Simulation summary

FeRhIrAl (F-43m); DFT-r2SCAN; reflectance (450 nm): 53 %; reflectance (550 nm): 56 %; reflectance (633 nm): 53 %; reflectance (650 nm): 53 %
LaNi2Ge (P63/mmc); DFT-r2SCAN; reflectance (450 nm): 43 %; reflectance (550 nm): 51 %; reflectance (633 nm): 53 %; reflectance (650 nm): 53 %
AgAu5Zn6 (Cmmm); DFT-r2SCAN; reflectance (450 nm): 66 %; reflectance (550 nm): 65 %; reflectance (633 nm): 73 %; reflectance (650 nm): 75 %
Pd2Hg5 (P4/mbm); DFT-r2SCAN; reflectance (450 nm): 55 %; reflectance (550 nm): 56 %; reflectance (633 nm): 60 %; reflectance (650 nm): 61 %
Nb2Ni3Al (P63/mmc); DFT-r2SCAN; reflectance (450 nm): 58 %; reflectance (550 nm): 60 %; reflectance (633 nm): 61 %; reflectance (650 nm): 61 %
CrPt2Sn4 (R-3m); DFT-r2SCAN; reflectance (450 nm): 58 %; reflectance (550 nm): 55 %; reflectance (633 nm): 53 %; reflectance (650 nm): 53 %
Au7Ga3 (P63mc); DFT-r2SCAN; reflectance (450 nm): 66 %; reflectance (550 nm): 70 %; reflectance (633 nm): 71 %; reflectance (650 nm): 71 %
Pd2ZnIn4 (R-3m); DFT-r2SCAN; reflectance (450 nm): 74 %; reflectance (550 nm): 70 %; reflectance (633 nm): 77 %; reflectance (650 nm): 78 %
La2Ir2Zn (C2/c); DFT-r2SCAN; reflectance (450 nm): 50 %; reflectance (550 nm): 48 %; reflectance (633 nm): 52 %; reflectance (650 nm): 52 %
HfPd2Zn3 (P4mm); DFT-r2SCAN; reflectance (450 nm): 42 %; reflectance (550 nm): 55 %; reflectance (633 nm): 58 %; reflectance (650 nm): 61 %
ScTi4Co5 (P4/mmm); DFT-r2SCAN; reflectance (450 nm): 54 %; reflectance (550 nm): 50 %; reflectance (633 nm): 49 %; reflectance (650 nm): 48 %
CaRhAuGa2 (P4/nmm); DFT-r2SCAN; reflectance (450 nm): 60 %; reflectance (550 nm): 62 %; reflectance (633 nm): 65 %; reflectance (650 nm): 65 %
Sc2Ni2In (P4/mbm); DFT-r2SCAN; reflectance (450 nm): 52 %; reflectance (550 nm): 53 %; reflectance (633 nm): 57 %; reflectance (650 nm): 58 %
Mg2ZrCu (P4mm); DFT-r2SCAN; reflectance (450 nm): 57 %; reflectance (550 nm): 52 %; reflectance (633 nm): 52 %; reflectance (650 nm): 52 %
YFe2C2 (Fddd); DFT-r2SCAN; reflectance (450 nm): 43 %; reflectance (550 nm): 54 %; reflectance (633 nm): 52 %; reflectance (650 nm): 51 %
Hf2Fe3Co (R-3m); DFT-r2SCAN; reflectance (450 nm): 56 %; reflectance (550 nm): 60 %; reflectance (633 nm): 60 %; reflectance (650 nm): 60 %